Computed values

Q: What does r²SCAN give for Ba6 Ca2 Sr1 (No. 69)?
A: The energy of formation is 0.01 eV/atom.

Task: estimate the r2SCAN+U result for Sr2NiPaO6 (C2/m).
Answer: hole mass (at 11° from the normal to the bc plane) 0.49 m_e, hole mass (along b) 2.5 m_e and hole mass (at 11° from c) 2.9 m_e

Q: What does r²SCAN give for B5 Cu3 Pd9 (No. 189)?
A: The interband ε2 (0.5 eV) is 47, the interband ε2 (0.75 eV) is 48, the interband ε2 (1 eV) is 44, the interband ε2 (1.25 eV) is 49, the interband ε2 (1.5 eV) is 27 and the interband ε2 (2 eV) is 22.

Q: What does r²SCAN give for Co1 Ir1 Ta1 Zn1 (No. 216)?
A: The volume is 14.1 Å³/atom.

Q: What does r2SCAN+U give for Ba1 Cr2 Cu1 O8 (No. 2)?
A: The magnetisation is 0.073 T.

Q: What does r2SCAN+rVV10 give for Np1 Se4 Tl4 (No. 12)?
A: The energy above hull is 0.0 meV/atom, the cohesive energy is 3.67 eV/atom, the density is 8.38 g/cm³ and the formation energy with spin-orbit coupling is -0.824 eV/atom.

Q: What does r²SCAN give for Sc2NiSi3 (Fmmm)?
A: The mean interband ε2 from 800 to 2500 nm is 21.

Q: What does r2SCAN+rVV10 shifted to the HSE06 gap give for C₉H₁₈B₁₀ (No. 2)?
A: The refractive index at long wavelengths is 1.78, the electronic permittivity is 3.19, the refractive index at 589 nm is 1.82, the birefringence at long wavelengths is 0.138, the birefringence at 589 nm is 0.158 and the Abbe number is 30.

Q: What does r2SCAN+U+rVV10 give for C12H20CoN2O12 (P-1)?
A: The field gradient Vzz (N) is 3.96 ×10²¹ V/m², the field gradient's asymmetry (N) is 0.05, the quadrupole coupling size (N) is 1.96 MHz, the highest NQR line (N) is 1.49 MHz, the field gradient Vzz (Co) is 10.2 ×10²¹ V/m² and the field gradient's asymmetry (Co) is 0.57.

Q: What does r2SCAN+rVV10 give for ordered Sn₃PTe₀.₅Se₁.₅ (No. 12)?
A: The plasma frequency is 4.41 eV, the rms Fermi velocity is 7.14 ×10⁵ m/s, the resistivity times mean free path is 19.3 ×10⁻¹⁶ Ω m², the lowest plasma frequency is 4.02 eV, the highest plasma frequency is 4.60 eV and the resistivity times mean free path along best axis is 17.6 ×10⁻¹⁶ Ω m².

Q: What does r2SCAN+U+rVV10 shifted to the HSE06 gap give for Cl6 Rb1 Ti1 Tl2 (No. 2)?
A: The theoretical onset above band gap is 1.62 eV, the onset of direct absorption at 10 per μm is 4.72 eV, the direct absorption at 589 nm is 0.00 per μm and the efficiency of an ideal solar cell 0.5 μm thick by direct absorption is 1.2 %.

Q: What does r²SCAN give for Ca3Zn9Ga2 (Immm)?
A: The resistivity times mean free path along worst axis is 19.7 ×10⁻¹⁶ Ω m².

Task: estimate the r2SCAN+rVV10 result for I5 In2 Sc1 (No. 8).
Answer: electrons per atom (filled shells, Sc 3d) 1.6, electrons per atom (filled shells, In 5s) 1.9, band centre from the valence band top (filled shells, In 5s) -2.78 eV, electrons per atom (filled shells, In 5p) 1.0, electrons per atom (filled shells, I 5p) 5.3 and band centre from the valence band top (filled shells, I 5p) -1.95 eV

Task: estimate the r2SCAN+rVV10 shifted to the HSE06 gap result for Ag1 Br1 I1 (No. 2).
Answer: refractive index at 589 nm (at 47° from a) 2.15, refractive index at 589 nm (at 43° from b) 2.33 and refractive index at 589 nm (at 26° from c) 3.93

Q: What does r²SCAN give for Mn1 Ni1 P2 (No. 26)?
A: The mean Bader charge (Mn) is 0.72 e, the mean Bader charge (Ni) is 0.23 e and the mean Bader charge (P) is -0.47 e.

Task: estimate the r²SCAN result for yttrium chromate(VI) (No. 70).
Answer: electron density of states mass 1.3 m_e, effective density of conduction states at 300 K 3.8e+19 per cm³, distance to the next conduction band 0.01 eV, hole mass 7.8 m_e, hole density of states mass 7.3 m_e and effective density of valence states at 300 K 4.9e+20 per cm³